Computed values

TiRhCoNi (space group Pmmm) by RPA@PBEsol (remark: doubtful: it includes the strain energy of another functional's geometry) → E_mix (ref. TiRhCo2 and TiRhNi2, both P4/mmm) -37.93 meV atom⁻¹